InGaZnO4 (R3m) containing 3.1×10²¹ cm⁻³ of Ti_In defects (25% of In sites) (crystalline, separate Ga and Zn layers, periodic dopants (q = 0), undoped r2SCAN cell, w/o SOC) was studied in LAK on r2SCAN geometries (remark: not checked against measurements; dopant states pin the Fermi level, so the carrier count is an estimate), where its magnetic moment per dopant atom equals 0.84 μ_B, its Ti magnetic moment equals 0.75 μ_B and its magnetization on the sites adjacent to Ti equals -0.03 μ_B.

Within TASK on r2SCAN geometries, SiGe (F-43m) with N replacing 3.12% of the Ge atoms (7.3×10²⁰ cm⁻³) (long-range-ordered alloy, periodic impurities in the neutral charge state, lattice vectors from r2SCAN before doping, defect point group 3m, SOC off) (remark: not checked against measurements) is found to have a magnetic moment per dopant atom of 1 μ_B, a N magnetic moment of 0.05 μ_B and a magnetization on the sites adjacent to N of 0.29 μ_B.

InGaZnO4 (R3m) containing 3.1×10²¹ cm⁻³ of Nb_Ga defects (25% of Ga sites) (Ga/Zn layer-ordered crystal, periodic neutral dopants on C_s sites, pristine r2SCAN cell, no SOC) was studied in LAK on r2SCAN geometries (remark: not checked against measurements; another form is close in energy, and other methods may prefer it; dopant states pin the Fermi level, so the carrier count is an estimate), where its magnetic moment per dopant atom equals 1.23 μ_B, its Nb magnetic moment equals 0.89 μ_B and its magnetization on the sites adjacent to Nb equals 0.05 μ_B.

niobium-doped P6₃mc ZnO with 2.08% substitution on the zinc sublattice (8.8×10²⁰ dopant atoms/cm³) (periodic array of neutral dopants, at the undoped r2SCAN lattice, site symmetry m, no spin-orbit coupling) was studied in TASK on r2SCAN geometries (remark: not checked against measurements; another form is close in energy, and other methods may prefer it; dopant states pin the Fermi level, so the carrier count is an estimate), where its magnetic moment per dopant atom equals 1.44 μ_B, its Nb magnetic moment equals 1.14 μ_B and its magnetization on the sites adjacent to Nb equals -0.02 μ_B.